DFT results

At the r²SCAN+D3(BJ) level, C4F6 in R-3m, No. 166 (+3% biaxial strain parallel to (0001)) shows a lowest zone-centre optic mode frequency (negative when imaginary) of -38.97 cm^-1. According to CAM-B3LYP+SOC, Sc4Al3N7 in R3m, No. 160 has a calculated direct gap Eg,dir of 5.480 eV. At the EAM (force field) level, Cu8Ti3 in C2/m, No. 12 shows a lowest zone-centre optic mode frequency (negative when imaginary) of 66.44 cm^-1. At the LAK level, CdHgSeTe in Pmm2 (+3% biaxial strain in the (010) plane, other dimensions held) shows a strain energy per atom of 15.59 meV per atom and a half-trace of the in-plane stress tensor (compression negative) of 2.260 GPa. According to TPSS, NaSrPbNbO6 in F-43m, No. 216 has a cell volume per atom of 14 Å³ per atom. According to AM05, MgCd2Zn2O5 in Cm, No. 8 has a cell volume per atom of 14 Å³ per atom. According to HISS, HfFeZn4 in F-43m, No. 216 (remark: doubtful: the gap is so narrow that the bands may be crossed or inverted) has a calculated direct gap Eg,dir of 0.016 eV. According to r2SCAN, MoRu6Co in Cmm2, No. 35 (+0.8% axial strain in the [010] direction) has a density of states within about 0.2 eV of the Fermi energy of 0.960 states/eV per atom, a strain energy per atom of 1.312 meV per atom and a stress along the uniaxial loading direction (positive for tension) of 4.029 GPa. According to PBEsol, Sn5Pb4Si3 in P3m1, No. 156 (pressurized to 2 GPa) has a cell volume per atom of 31 Å³ per atom. At the r²SCAN+D3(BJ) level, VPt3Se6Te2 in P3m1, No. 156 shows a net spin moment of 0.1 Bohr magnetons per atom. According to PBEsol+DMFT, MgTi2TaO6 in R3, No. 146 has a largest paramagnetic-state d-shell local moment at long times of 0.691 Bohr magnetons, a largest equal-time local magnetic moment of any d shell of 1.490 Bohr magnetons and a mass enhancement m*/m of 1.675. According to HSE06, BAl6P2As5 in Imm2, No. 44 (+1% (001) biaxial strain, out-of-plane dimension fixed) has a calculated direct gap Eg,dir of 1.451 eV. According to PBEsol, Na3CaYS4 in P-43m, No. 215 has an electron band mass of 0.56 mₑ. At the PBEsol level, Sr2Ni4GeP3 in Amm2, No. 38 (remark: doubtful: it relaxed to a cell whose proportions differ from the given one's by over 8%) shows a cell volume per atom of 16 Å³ per atom. According to rev-vdW-DF2, ZrTiSe3Te in Cm, No. 8 has a cell volume per atom of 25 Å³ per atom. At the CHGNet 0.3.0 (machine-learned potential) level, Ba2YFe3O8 in P4/mmm, No. 123 shows a cell volume per atom of 14 Å³ per atom.